crystal & case & functional & remark & result \\
\hline
[Ce(H$_2$O)$_8$]³⁺(aq) + P$_2$O$_7$⁴⁻(aq) ⇌ [Ce(P$_2$O$_7$)(H$_2$O)$_6$]⁻(aq) + 2 H$_2$O & ligand, in any protonation state: pyrophosphate & ωB97M-V/SMD//B3LYP-D4 with no outer waters & this method missed its lab check; the method's mean absolute error on like measurements is 9.3 log units & binding constant expressed as log10 K at 25 °C 30.0; Δ$_r$G° at 25 °C -171.0 kJ/mol \\
[Zn(NH$_2$OH)$_2$(H$_2$O)$_4$]^2+ + NH$_2$OH <=> [Zn(NH$_2$OH)$_3$(H$_2$O)$_3$]^2+ + H$_2$O (aqueous) & ligand, in any protonation state: hydroxylamine & PBE0-D3(BJ)/SMD//B3LYP-D4 with 12 explicit outer waters & the same calculation in ωB97M-V/SMD missed its lab check; the method's mean absolute error on like measurements is 3.3 log units; a structure keeps a stray imaginary mode & binding constant expressed as log10 K at 25 °C 1.9 \\
[Cr(H$_2$O)$_6$]³⁺(aq) + C$_{10}$H$_{12}$N$_2$O$_8$⁴⁻(aq) ⇌ [Cr(C$_{10}$H$_{12}$N$_2$O$_8$)]⁻(aq) + 6 H$_2$O & ligand, in any protonation state: ethylenediaminetetraacetate & ωB97M-V/C-PCM//B3LYP-D4 with no outer waters & the same calculation in ωB97M-V/SMD missed its lab check & binding constant expressed as log10 K at 25 °C 95.8 \\
Ru(C$_2$H$_3$O$_2$)(H$_2$O)$_5$+ + C$_2$H$_3$O$_2$- = Ru(C$_2$H$_3$O$_2$)$_2$(H$_2$O)$_4$ + H$_2$O (aqueous) & ligand, in any protonation state: acetate & LC-ωPBE-D3(BJ)/SMD//B3LYP-D4 with no outer waters & the same calculation in ωB97M-V/SMD missed its lab check; the method's mean absolute error on like measurements is 10.4 log units & binding constant expressed as log10 K at 25 °C 8.0 \\
aqueous complexation reaction [Bi(C$_3$H$_4$N$_2$)(H$_2$O)$_7$]3+ + C$_3$H$_4$N$_2$ = [Bi(C$_3$H$_4$N$_2$)$_2$(H$_2$O)$_6$]3+ + H$_2$O & ligand, in any protonation state: imidazole & r2SCAN-D4/SMD//B3LYP-D4 with 12 explicit outer waters & the same calculation in ωB97M-V/SMD missed its lab check; the method's mean absolute error on like measurements is 2.9 log units & binding constant expressed as log10 K at 25 °C 1.6 \\
Mn(NO$_3$)(H$_2$O)$_5$+ + NO$_3$- = Mn(NO$_3$)$_2$(H$_2$O)$_4$ + H$_2$O (aqueous) & ligand, in any protonation state: nitrate & LC-ωPBE-D3(BJ)/SMD//B3LYP-D4 with no outer waters & the same calculation in ωB97M-V/SMD missed its lab check; the method's mean absolute error on like measurements is 10.4 log units & binding constant expressed as log10 K at 25 °C 0.3 \\
displacement of 2 H$_2$O from aqueous [Mo(H$_2$O)$_6$]³⁺ by one C$_3$H$_2$O$_4$²⁻ ion to form [Mo(C$_3$H$_2$O$_4$)(H$_2$O)$_4$]⁺ & ligand, in any protonation state: malonate & PBE0-D3(BJ)/SMD//B3LYP-D4 with no outer waters & the same calculation in ωB97M-V/SMD missed its lab check; the method's mean absolute error on like measurements is 10.0 log units & binding constant expressed as log10 K at 25 °C 25.2 \\
aqueous-phase displacement of H$_2$O from the [Ru(H$_2$O)$_6$]²⁺ ion by Br⁻ to form [RuBr(H$_2$O)$_5$]⁺ & - & ωB97M-V/C-PCM//B3LYP-D4 with no outer waters & the same calculation in ωB97M-V/SMD missed its lab check & binding constant expressed as log10 K at 25 °C 7.1 \\